Simulation summary

formula	system	method	remark	electric quadrupole coupling constant C_Q of the ²H nucleus [MHz]	asymmetry parameter η of the electric field gradient tensor
amorphous InGaZnO4 of low density (5.24 g/cm³)	H atom (of a hydroxyl; nearest O at 0.977 and 1.99 Å; its O has Zn at 2.03 Å (which has 5 O), In at 2.14 Å (3 O)) at interstitial H (charge -1; as a hydroxyl; nearest metals Zn at 2.5 Å, Ga at 2.5 Å, In at 2.6 Å, In at 2.7 Å and Zn at 3.0 Å)	LAK on r2SCAN geometries	such values missed their lab check, which had only other elements; a learned potential made the glass; metals trap two of the electrons, and in HSE06 such forms are almost never as stable as charge +1; includes a lasting rearrangement of the glass	0.259	0.01